Ni3In in P63/mmc, Cd substituting for In, 1 in 6 by MVS → density of states within about 0.4 eV of the Fermi energy 0.987 states/eV per atom, electron spin polarization in an energy window around EF -60.21 %, largest local spin magnetic moment μ_spin 0.377 Bohr magnetons
cubic CaB₁₂Sn in Fm3̄m, N on the B site, site fraction 1/48 by r2SCAN+rVV10 → ΔE_sub 1.74 eV
hexagonal SnPtPd in P6̄2m, Ga on the Pt site, site fraction 1/9 by DFT (PBEsol) → density of states within about 0.4 eV of the Fermi energy 0.287 states/eV per atom
(010)-oriented triclinic ordered Cd₀.₆Hg₀.₄S₀.₂Te₀.₈ surface in P1, thickness t = 4.5 Å by DFT (PBEsol) → calculated bandgap 1.70 eV